Simulation summary

Task: estimate the rev-vdW-DF2 result for hexagonal cuprous phosphide.
Answer: energy above this structure for a polymorph in space group P3̄c1 0.001 eV atom⁻¹